Formula	Functional	Remark	Schottky barrier to the valence band [eV]
crystalline Ru on amorphous HfSiO4 with 2 O/nm² between them	r2SCAN with HSE06 band edges	a learned potential made the glass; doubtful	3.523
Ta$_4$AlC$_3$(0001) [P6$_3$/mmc] contact on TlInSe$_2$(100) [I4/mcm]	r2SCAN+rVV10 with HSE06 band edges	this method failed a lab check: a barrier's change between two metals on one substrate	0.68